## monoclinic WTeSe [P2$_{1}$/m], (001)-oriented surface
r²SCAN+rVV10 results
surface energy: 0.2 J/m²